crystal, symmetry, method, remark, result
Mg2Hg3Se4Te, Imm2, HSE, -, cell volume per atom 29 A^3/atom
Rb3Na3Cd6AsP5, P31m, GGA-PBEsol, doubtful: the gap is so narrow that the bands may be inverted, hole eff. mass (directional harmonic avg.) 0.069 m₀
HfTiP (hafnium titanium phosphide), P-62m, GGA-PBEsol, -, cell volume per atom 16 A^3/atom
CH7P7O4, Pc, r2SCAN+D3(BJ), -, m_e* 2.51 m₀